Calculated properties

| compound | space group | case | theory | result |
|---|---|---|---|---|
| VRu3 | Pm-3m | - | r2SCAN meta-GGA | density of states within about 0.4 eV of the Fermi level 1.098 states/eV per atom |
| Ni3Pd3Cd2 | P-3m1 | 2 + 2 superlattice | r2SCAN meta-GGA | density 10.29 g/cm³; mean distance to the nearest neighbour 2.590 Å; lattice constant a 5.557 Å; lattice constant c 8.694 Å; mean distance from Pd to its 12 nearest neighbours 2.775 Å; mean distance from Ni to its 12 nearest neighbours 2.692 Å |
| LaZrCo2Si2 | P-3m1 | - | r2SCAN meta-GGA | computed band gap 0.00 eV |
| W2C3 | Cmcm | - | DFT (PBEsol) | energy of formation 0.81 eV/atom |
| ordered Ta0.5Nb0.5MnNi2 | P4/nmm | 2 + 2 superlattice | r2SCAN meta-GGA | energy of formation -0.18 eV/atom |
| Sc6Ru4FeCo | P4/mmm | 1 + 1 superlattice | DFT (PBEsol) | net moment 0.12 μB/atom |
| ordered Sr0.5Ca0.5RhO | Pmmm | 2 + 2 superlattice | r2SCAN meta-GGA | density of states within about 0.4 eV of the Fermi level 0.627 states/eV per atom |
| ReAlSi | P4/nmm | - | r2SCAN meta-GGA | volume 13.5 Å³/atom |